Computed values

Fe4Al2O9 [P-3c1], (01-12) surface / r²SCAN / surface formation energy: 1.42 J m-2
FeB-type BMn(211) surface / r²SCAN / surface formation energy: 2.68 J m-2
Fe₄NbSn₂Zr(113) surface [P4/mmm, #123] / r2SCAN+rVV10 / surface formation energy: 1.97 J m-2
NiP(111) surface [Pbca, #61], ISPIN = 1 / r²SCAN / surface formation energy: 1.29 J m-2
CaMnO₃(001) surface [Pnma, #62] / r²SCAN / surface formation energy: 1.36 J m-2
Co3Si5 [P-4n2], (110) surface / r²SCAN / surface formation energy: 0.75 J m-2
Mn3Si [P63/mmc], (10-10) surface / r²SCAN / surface formation energy: 1.65 J m-2
FeKO₂(111) surface [Fdd2, #43] / r²SCAN (remark: may be polar) / surface formation energy: 0.64 J m-2
Li2Ca2NdYF12 [P3], (10-10) surface / r²SCAN / surface formation energy: 0.70 J m-2
IScTe(001) surface [Pmmn, #59] / r2SCAN+rVV10 / surface formation energy: 0.12 J m-2
GeMn(112) surface [P4/mmm, #123] / r²SCAN / surface formation energy: 0.82 J m-2
HfOs3B [Pm-3m], (310) surface / GGA-PBEsol / surface formation energy: 3.34 J m-2
GaInV₆(111) surface [P4/mmm, #123] / r²SCAN (remark: may be polar) / surface formation energy: 2.25 J m-2
GeMnTe₃(0001) surface [R3̄, #148] / r²SCAN / surface formation energy: 0.05 J m-2
Fe₅Si₃(100) surface [I4/mcm, #140] / r²SCAN / surface formation energy: 2.24 J m-2
Fe₈Ga₄V₃W(100) surface [Pm3̄m, #221] / r²SCAN / surface formation energy: 2.39 J m-2